{"formula": "Sc4ZrCu", "sg": "P4/mmm", "xc": "GGA-PBEsol", "(ρλ)_ab [10⁻¹⁶ Ω m²]": 12.56, "ρλ along the c-axis [10⁻¹⁶ Ω m²]": 18.28, "VRH Poisson's ratio": 0.275, "polycrystalline longitudinal sound velocity [km/s]": 5.187, "vt (polycrystal) [km/s]": 2.891, "ΘD (elastic) [K]": 346.7}
{"formula": "Cu2Co2PtNi", "sg": "P4/mmm", "xc": "r2SCAN+SOC", "near-Fermi-level density of states (DOS, window half-width ≈ 0.2 eV) [states/eV per atom]": 0.711, "highest spin moment of any atom [Bohr magnetons]": 2.010, "maximum magnitude of the site-projected orbital moment [Bohr magnetons]": 0.082}
{"formula": "Ba2PtSe", "sg": "R-3m", "xc": "GGA-PBEsol", "ΘD (elastic) [K]": 179.8}
{"formula": "Zr3NbGa2N2", "sg": "P3m1", "case": "on the lattice of Ti3NbGa2N2", "xc": "GGA-PBEsol", "near-Fermi-level density of states (DOS, window half-width ≈ 0.2 eV) [states/eV per atom]": 0.397}